HSE gives CaRh$_{3}$Si$_{2}$ (space group P6/mmm, #191) (remark: without LO-TO splitting) a highest-frequency Γ mode without LO–TO splitting of 422 cm-1. SevenNet-l3i5 (machine-learned potential) predicts that Mg$_{2}$CrN$_{3}$ (space group C2/c, #15) (remark: without LO-TO splitting) has a highest-frequency Γ mode without LO–TO splitting of 780 cm-1. PET-OMat-S (machine-learned potential) gives GaSb$_{3}$P$_{3}$As (space group Pm, #6) (remark: without LO-TO splitting) a highest-frequency Γ mode without LO–TO splitting of 296 cm-1. HSE predicts that RuPdP (space group F-43m) (remark: without LO-TO splitting) has a highest-frequency Γ mode without LO–TO splitting of 328 cm-1. r²SCAN gives Fe$_{2}$MnPdNi$_{4}$ (space group P4/mmm, #123) (remark: without LO-TO splitting) a highest-frequency Γ mode without LO–TO splitting of 305 cm-1. PET-OMat-S (machine-learned potential) predicts that pyrochlore Sc2Si2O7 (space group Fd-3m) (remark: without LO-TO splitting) has a highest-frequency Γ mode without LO–TO splitting of 840 cm-1. PET-MAD-S 1.6 (machine-learned potential) predicts that TiPt$_{2}$Al (space group P4/mmm, #123) (-1% (001) biaxial strain) (remark: without LO-TO splitting) has a highest-frequency Γ mode without LO–TO splitting of 339 cm-1. r²SCAN gives Zr$_{6}$CuP$_{2}$ (space group P$\bar{6}$2m, #189) (remark: without LO-TO splitting) a highest-frequency Γ mode without LO–TO splitting of 299 cm-1. PET-OMat-S (machine-learned potential) predicts that InSnBi (space group Cm) (remark: without LO-TO splitting) has a highest-frequency Γ mode without LO–TO splitting of 117 cm-1. MACE-MPA-0 (machine-learned potential) gives Zn2SiAs3 (space group Cm) (remark: without LO-TO splitting) a highest-frequency Γ mode without LO–TO splitting of 374 cm-1. GGA-PBEsol gives FePdP (space group P4/nmm, #129) (remark: without LO-TO splitting) a highest-frequency Γ mode without LO–TO splitting of 436 cm-1. PET-OMat-S (machine-learned potential) gives FePd$_{6}$Cu (space group P4/mmm, #123) (remark: without LO-TO splitting) a highest-frequency Γ mode without LO–TO splitting of 215 cm-1. PET-OMat-S (machine-learned potential) gives Ba2NCl (space group R-3m) (remark: without LO-TO splitting) a highest-frequency Γ mode without LO–TO splitting of 321 cm-1. GGA-PBEsol predicts that Cr$_{6}$InP (space group Pm$\bar{3}$, #200) (remark: without LO-TO splitting) has a highest-frequency Γ mode without LO–TO splitting of 338 cm-1. GGA-PBEsol predicts that La3Au3Bi2AsH3 (space group R3) (remark: without LO-TO splitting) has a highest-frequency Γ mode without LO–TO splitting of 1359 cm-1. PET-OMat-S (machine-learned potential) predicts that RuNiAl (space group P3m1, #156) (remark: without LO-TO splitting) has a highest-frequency Γ mode without LO–TO splitting of 367 cm-1. GFN1-xTB (tight binding) gives ordered Al$_{0.8}$Ga$_{0.2}$P$_{0.6}$As$_{0.4}$ (space group Cm, #8) (remark: without LO-TO splitting) a highest-frequency Γ mode without LO–TO splitting of 408 cm-1. PET-OMat-S (machine-learned potential) gives ScHfTi2N4 (space group P2/m) (remark: without LO-TO splitting) a highest-frequency Γ mode without LO–TO splitting of 596 cm-1. GGA-PBEsol gives NaAs$_{3}$O$_{4}$Br$_{2}$ (space group Amm2, #38) (remark: without LO-TO splitting) a highest-frequency Γ mode without LO–TO splitting of 589 cm-1. PET-OMat-S (machine-learned potential) gives Sc$_{2}$MnNi$_{3}$ (space group Cmmm, #65) (remark: without LO-TO splitting) a highest-frequency Γ mode without LO–TO splitting of 251 cm-1. SevenNet-l3i5 (machine-learned potential) predicts that ordered In$_{0.2}$Al$_{0.8}$P$_{0.8}$Sb$_{0.2}$ (space group Imm2, #44) (remark: without LO-TO splitting) has a highest-frequency Γ mode without LO–TO splitting of 401 cm-1. PET-OMat-S (machine-learned potential) predicts that NiCu4Al5 (space group P3m1) (remark: without LO-TO splitting) has a highest-frequency Γ mode without LO–TO splitting of 341 cm-1. SevenNet-0 (machine-learned potential) predicts that ordered In$_{0.2}$Al$_{0.8}$P$_{0.4}$As$_{0.6}$ (space group I$\bar{4}$m2, #119) (remark: without LO-TO splitting) has a highest-frequency Γ mode without LO–TO splitting of 395 cm-1. EAM (force field) gives Au$_{4}$AgCuAl$_{2}$ (space group R$\bar{3}$m, #166) (remark: without LO-TO splitting) a highest-frequency Γ mode without LO–TO splitting of 221 cm-1. r²SCAN gives AgH (space group P6$_{3}$mc, #186) (remark: without LO-TO splitting) a highest-frequency Γ mode without LO–TO splitting of 975 cm-1. GGA-PBEsol predicts that alpha-NbO$_{2}$ (-1% (001) biaxial strain) (remark: without LO-TO splitting) has a highest-frequency Γ mode without LO–TO splitting of 771 cm-1. PET-OMat-S (machine-learned potential) gives BaPdBN (space group P4/nmm, #129) (remark: without LO-TO splitting) a highest-frequency Γ mode without LO–TO splitting of 1291 cm-1. PET-OMAD-S (machine-learned potential) predicts that Hf3Zr2N5 (space group C2/m) (remark: without LO-TO splitting) has a highest-frequency Γ mode without LO–TO splitting of 555 cm-1. DFT-LDA predicts that SnBiAs$_{2}$ (space group R3m, #160) (remark: without LO-TO splitting) has a highest-frequency Γ mode without LO–TO splitting of 185 cm-1. SevenNet-0+D3(BJ) (machine-learned potential) gives La$_{3}$AgO$_{6}$ (space group P2/m, #10) (remark: without LO-TO splitting) a highest-frequency Γ mode without LO–TO splitting of 519 cm-1. rVV10 predicts that HfMo$_{2}$Se$_{2}$Te$_{4}$ (space group P3m1, #156) (remark: without LO-TO splitting) has a highest-frequency Γ mode without LO–TO splitting of 265 cm-1. MACE-MPA-0 (machine-learned potential) predicts that CrRu5 (space group Cmmm) (remark: without LO-TO splitting) has a highest-frequency Γ mode without LO–TO splitting of 207 cm-1.